Computed values

lone Cl ad-atom on Rh(100) | PBEsol (remark: not checked against measurements) | adsorption energy from the free atom (negative if bound) -4.112 eV
isolated Ni adatom on W(110) under 3% biaxial compressive strain | PBEsol (remark: the same calculation in r2SCAN+rVV10 missed its lab check on metal adatoms) | adsorption energy from the free atom (negative if bound) -5.403 eV
a single N adatom on bare InAs(110) | PBEsol (remark: not checked against measurements; the adatom is metastable, as it's lower once it enters or rearranges the surface) | adsorption energy from the free atom (negative if bound) -3.063 eV
single Pt adatom on one-layer MoTe₂ | PBEsol (remark: the same calculation in r2SCAN+rVV10 missed its lab check on metal adatoms) | adsorption energy from the free atom (negative if bound) -3.998 eV
single adatom of Mo on Cu(111) with one quarter of its top-layer sites taken by Cr | PBEsol (remark: the same calculation in r2SCAN+rVV10 missed its lab check on metal adatoms; functionals disagree on its spin; the added element's arrangement is assumed) | adsorption energy from the free atom (negative if bound) -4.895 eV
lone Ge ad-atom on Mo(100) | RPBE (remark: not checked against measurements) | adsorption energy from the free atom (negative if bound) -5.390 eV
single adatom of W on Ta(110) with one quarter of its top-layer sites taken by Ag | RPBE (remark: the same calculation in r2SCAN+rVV10 missed its lab check on metal adatoms; the added element's arrangement is assumed) | adsorption energy from the free atom (negative if bound) -5.427 eV
isolated Ti adatom on Ir(111) under 1.5% biaxial compressive strain | PBEsol (remark: the same calculation in r2SCAN+rVV10 missed its lab check on metal adatoms) | adsorption energy from the free atom (negative if bound) -7.052 eV
single Ti adatom on one-layer WSe₂ | r²SCAN+rVV10 (remark: this method missed its lab check on metal adatoms) | adsorption energy from the free atom (negative if bound) -1.541 eV
lone Y ad-atom on Pd(111) | RPBE (remark: the same calculation in r2SCAN+rVV10 missed its lab check on metal adatoms; the slab's magnetism may be an artefact) | adsorption energy from the free atom (negative if bound) -5.945 eV
single Al adatom on one-layer WS₂ | rev-vdW-DF2 (remark: the same calculation in r2SCAN+rVV10 missed its lab check on metal adatoms) | adsorption energy from the free atom (negative if bound) -1.180 eV
isolated Y adatom on clean β-Mo₂N(001) | rev-vdW-DF2 (remark: the same calculation in r2SCAN+rVV10 missed its lab check on metal adatoms) | adsorption energy from the free atom (negative if bound) -4.664 eV